{"formula": "ZrSiO4", "sg": "I41/amd", "case": "Al on Si's site next to Al on Si's site, charge -1, spin 1/2, about Cs symmetry, nucleus: Al with 4 O at 1.70 to 1.81 Å, part of the defect, 1.81 Å from the atom with the most spin", "xc": "r2SCAN on HSE06 geometries", "remark": "this charge is never the stable one", "atomic spin population (Voronoi partitioning) [electrons]": -0.008}
{"formula": "orthorhombic GeSe", "case": "Si interstitial defect", "xc": "DD-RSH-CAM", "remark": "this charge state isn't settled", "distance between Si and its nearest neighbor Se in the -2 charge state [Å]": 2.25}
{"formula": "In-Ga-Zn oxide (amorphous, 10:1:1 metal atomic ratio)", "case": "O atom (bonded to 3 In and 1 Zn; 3.06 Å from the defect) at interstitial H (charge +1; as a hydroxyl; nearest metals In at 2.8 Å, In at 2.9 Å, In at 2.9 Å, In at 3.0 Å and In at 3.0 Å)", "xc": "LAK on r2SCAN geometries", "remark": "such values missed their lab check; a learned potential made the glass; includes a lasting rearrangement of the glass; the sign means little, as η is near 1", "C_Q(¹⁷O) [MHz]": -2.63}
{"formula": "W replacing Si at the (101) twin boundary in NiSi with the MnP structure", "case": "1.01 nm² per solute atom", "xc": "GGA-PBEsol", "remark": "not checked against measurements", "E_seg at the most stable segregation site, relative to a substitutional site in bulk NiSi (negative if bound) [eV]": -1.28}
{"formula": "wurtzite AlN", "sg": "P63mc", "case": "Hf-Zr pair (Hf_Al–Zr_Al), energetically preferred configuration in each charge state", "xc": "r²SCAN", "remark": "not checked against measurements", "relaxation volume in charge state 0 [Å3]": 17.8, "slope of the defect formation energy versus biaxial strain in the (001) plane (tensile positive) for charge state 0 [meV/%]": -516, "dE_f/dε (uniaxial stress ∥ [100], tensile ε > 0, q = 0) [meV/%]": -184}
{"formula": "initially bare GaN(10-10), after adsorbing 4.1 Cl per nm²", "case": "reaction 1/2 Cl2(g) → Cl(surface), 0.99 nm² cell", "xc": "RPA@PBEsol//r2SCAN+rVV10", "remark": "not checked against measurements", "mean ΔE_rxn from zero up to this coverage [eV]": -1.47}
{"formula": "bare (0001) β-Si3N4", "case": "F atom (bonded to Si of the surface; F-surface Si 1.58 Å) of reacted CF4 (split into CF2 (on N) and 2 × F (on Si)), θ = 0.67 nm⁻²", "xc": "r2SCAN+rVV10", "remark": "the surface is metastable, as it has a lower form; other products may be lower", "vertical position with respect to the top non-H surface atom prior to adsorption [Å]": 1.0}
{"formula": "TMS-silylated amorphous SiO2 with 2.1 O-SiMe3 and 2.1 OH per nm²", "case": "C atom (in C6H10; bonded to 2 C, and to C of the surface) of reacted 3-hexyne (turned into C7H13 (with CH3 from the slab, on Si)), θ = 0.69 nm⁻²", "xc": "PBEsol ΔSCF on r2SCAN+rVV10 geometries", "remark": "its lab check passed, but had no case like this; one small patch, and a learned potential made the glass; the surface is metastable, as it has a lower form; other products may be lower", "C 1s core ionization energy (relative to the vacuum level of the surface with no adsorbate, calibrated using one experimental peak) [eV]": 289.30}
{"formula": "reaction RuO(cymene)* → Ru(cymene)* + O* on Ru(10-15) precovered with 8.9 O per nm²", "case": "1.69 nm² cell, cymene: p-cymene", "xc": "r2SCAN+rVV10//rev-vdW-DF2", "remark": "the same calculation in rev-vdW-DF2 missed its lab check on clean surfaces' barriers; the layer rearranges into a higher form than its reference, and a lower one may exist; the layer has a lower arrangement that the search missed; the search may have missed a lower arrangement of the layer", "energy barrier for the surface reaction from the adsorbed initial state [eV]": 0.47}
{"formula": "In2O3 with an amorphous structure", "case": "In atom (bonded to 6 O at 2.12 to 2.33 Å), defect-free, melt-quenched sample 7", "xc": "HSE06 on r2SCAN geometries", "remark": "such values missed their lab check, which had only other elements; a learned potential made the glass", "C_Q(¹¹⁵In) [MHz]": -247}
{"formula": "diamond cubic Si", "sg": "Fd-3m", "case": "B-Te pair (B_Si–Te_Si), charge 0, spin 1/2, about Cs symmetry, nucleus: Si with 4 Si at 2.35 to 2.36 Å, 5.78 Å from the atom with the most spin, mean of 4 alike", "xc": "PBEsol on HSE06 geometries", "remark": "the cell is far too small for this state; sensitive to the k-mesh; the isotropic part lacks core polarization", "isotropic ²⁹Si hyperfine parameter A_iso [MHz]": -19.2, "b(²⁹Si) (A∥ = a + 2b) [MHz]": -0.23}
{"formula": "reaction of the F⁻ anion with Si(GeH3)3–OH (model compound for SiGe) that cleaves the Si–O linkage in water", "case": "extra explicit waters: 3, etchant: 1 M, mechanism: associative", "xc": "ωB97M-V/SMD//B3LYP-D4", "remark": "this method missed its lab check", "gas-phase electronic contribution to the activation free energy at 25 °C [kJ mol⁻¹]": -55.5, "solvation contribution to the Gibbs free energy of activation (implicit solvent, 25 °C) [kJ mol⁻¹]": 79.1, "ΔZPE term of the free-energy barrier ΔG‡ at 25 °C [kJ mol⁻¹]": 0.0, "thermal enthalpy contribution to ΔG‡ at 25 °C [kJ mol⁻¹]": -4.2, "entropy term (-TΔS) of the free energy barrier at 25 °C [kJ mol⁻¹]": 66.3}
{"formula": "HfO2(-111) (monoclinic, fluorinated, F coverage 18.3 nm⁻²)", "case": "surface Hf atom (bonded to 5 F and 3 O; 2.0 Å below the adsorbate-free surface's top heavy atom) beside intact adsorbed SiMe3(OMe), θ = 0.76 nm⁻²", "xc": "PBEsol ΔSCF on r2SCAN+rVV10 geometries", "remark": "its lab check passed, but had no case like this; the surface is metastable, as it has a lower form; its calibration, in a metal, may not carry over; a bond of the surface opens; less sure for a transition metal in a compound", "Hf 4f7/2 core ionization energy (relative to the vacuum level of the surface with no adsorbate, calibrated using one experimental peak) [eV]": 24.03}
{"formula": "5-atom Co cluster on the bare m-ZrO2(-111) surface", "case": "non-reacted adsorption configuration", "xc": "rev-vdW-DF2", "remark": "the same calculation in r2SCAN+rVV10 missed its lab check; the flat form isn't level", "ΔE(upright or heaped − flat-lying) [eV]": -0.23}
{"formula": "W(110)-(2×1) with 0.5 ML of O in threefold hollow sites", "case": "C atom (in C6H14N; bonded to H, N and 2 C; C-N 1.51 Å, C-C 1.53 Å) of the adsorbed product of the step SiH3(NiPr2) → SiH3* + NiPr2*, θ = 0.88 nm⁻²", "xc": "RPBE ΔSCF on r2SCAN+rVV10 geometries", "remark": "its lab check passed, but had no case like this; the product may have lower forms", "EB(C 1s) (EF = 0, calibrated to one experimental line) [eV]": 284.99}
{"formula": "amorphous In-Ga-O with In:Ga = 1:5", "case": "O atom (bonded to 1 In and 2 Ga at 1.83 to 2.10 Å), defect-free, melt-quenched sample 5", "xc": "HSE06 on r2SCAN geometries", "remark": "such values missed their lab check; a learned potential made the glass", "C_Q(¹⁷O) [MHz]": 5.30}
{"formula": "tungstenite (WS2)", "sg": "P63/mmc", "case": "Mo-H pair (Mo_W–H_i), 2H phase, experimental lattice parameters, 0 charge state, Cs symmetry", "xc": "RPBE", "H-S bond distance at the defect site [Å]": 1.421}
{"formula": "bare Ta(110)", "case": "reaction WF5* → WF4* + F* (further dissociation; following WF6 → WF5* + F*; the grafted W is bonded to four Ta of the surface), 1.23 nm² cell", "xc": "rev-vdW-DF2//r2SCAN+rVV10", "remark": "not checked against measurements; the starting surface has a lower form", "reverse activation energy [eV]": 1.20}
{"formula": "one Cd atom on suspended single-layer 1H-WSe2 with two adjacent Se2 double vacancies, each an empty column", "xc": "r2SCAN+rVV10", "remark": "not checked against measurements", "cross-layer diffusion barrier starting at the landing site [eV]": 1.15, "through-sheet diffusion barrier from the deepest site [eV]": 1.32}
{"formula": "In-Ga-Zn oxide (amorphous, 3:1:1 metal atomic ratio)", "case": "In atom (bonded to 5 O; to 6 O without the defect; 2.79 Å from the defect) at an O vacancy (charge 0; the missing O was bonded to 4 In; nearest metals In at 1.8 Å, In at 1.9 Å, In at 2.3 Å, In at 2.8 Å and Zn at 3.8 Å)", "xc": "LAK on r2SCAN geometries", "remark": "such values missed their lab check, which had only other elements; a learned potential made the glass; the structure isn't a minimum in HSE06; includes a lasting rearrangement of the glass", "C_Q(¹¹⁵In) [MHz]": 359}
{"formula": "V_O defect in the interface region of a-La2O3 on a-HfO2", "case": "layer: amorphous HfO2, distance from interface 1: 0.5 Å, bonded atoms: 2 Hf + 2 La", "xc": "HSE", "remark": "one site in one model; the glass itself may hold the carrier; this method missed its lab check; includes rebonding", "vertical CTL (-1 → 0) referenced to the VBM of a-La2O3 [eV]": 3.27, "ionic relaxation energy in charge state 0 after a vertical transition from charge state -1 [eV]": 1.02, "mass-weighted distortion ΔQ (0/-1) [amu^½ Å]": 9.6}
{"formula": "near-interface N_O in an a-Al2O3/a-InGaZn4O7 stack", "case": "distance to interface 1 = 6.4 Å, in a-InGaZn4O7, nearest neighbors 1 × Ga, 1 × In, 2 × Zn", "xc": "TASK", "remark": "one site in one model; a metastable level in HSE06; the glass itself may hold the carrier; a nearby site is lower; a lower state of another sort isn't counted; includes a wider rearrangement of the stack; not converged with the cell's size; the same calculation in HSE06 missed its lab check", "E(+5/+4) − EV, with EV of amorphous InGaZn4O7 [eV]": 0.92, "E(+5/+3) − EV, with EV of amorphous InGaZn4O7 [eV]": 0.20}
{"formula": "ordered Hf0.5Zr0.5O2", "sg": "Pc", "case": "substitutional Sr on the Hf site, μ_tot(q = -1) = 1 μB, μ_tot(q = -2) = 0 μB", "xc": "DD-r2SCAN", "remark": "one charge is never the lowest (negative U); the host also self-traps holes; from an extrapolated curve; such barriers missed their lab check, and real ones can be far lower", "ΔEb for hole capture, q = -2 (classical, from potential energy curves along the configuration coordinate) [eV]": 0.00, "Marcus barrier for valence-band hole capture by the -2 charge state [eV]": 0.00}
{"formula": "clean anatase TiO2(101)", "case": "C atom (bonded to 3 H and N; one of 4 alike) of intact adsorbed SiMe2(NMe2)2, θ = 0.86 nm⁻²", "xc": "r2SCAN ΔSCF on r2SCAN+rVV10 geometries", "remark": "its lab check passed, but had no case like this", "C 1s core ionization energy (relative to the vacuum level of the surface with no adsorbate, calibrated using one experimental peak) [eV]": 290.84}